Simulation summary

According to r2SCAN meta-GGA, O incorporated on the N sublattice (site 2 of 2) in Nb4Cr4CN3 [Amm2, no. 38] (1 out of 6) has a DOS near EF (about ±0.4 eV) of 0.362 states/eV per atom. According to BEEF-vdW, the (010) surface of La3In2Ga2 [C2/m] (8.3 Å film) has a DOS near EF (about ±0.2 eV) of 1.009 states/eV per atom. At the DFT-LDA level, TiCu2Ni3 [Imm2, no. 44] shows a cell volume per atom of 11 Å³ per atom. At the r2SCAN meta-GGA level, Sc5S2 [C2/c, no. 15] shows a lattice parameter a of 14.95 Å, a b-axis length of 6.067 Å, a c-axis length of 6.318 Å, a density of 3.381 g/cm^3, an avg. NN distance rNN of 2.587 Å and a conventional unit-cell parameter β of 97.81 deg. At the MS0 level, Ru incorporated on the Be sublattice in β-BeO (1 out of 16) shows a calculated energy of the lowest unoccupied state relative to the highest occupied state of 1.086 eV. At the HSE06 hybrid DFT level, a neutral Nb-on-Rh antisite defect in NbRhP [Pnma, no. 62] (24-atom supercell, referenced to the pure elements) (remark: doubtful: it includes the strain energy of another functional's geometry) shows an energy of formation of 0.9 eV. At the rev-vdW-DF2 level, CrClBr2 [C2/m, no. 12] shows a calculated band gap of 1.3 eV. According to r2SCAN meta-GGA, MgIn7 [Fm-3m, no. 225] has a lattice parameter a of 9.317 Å.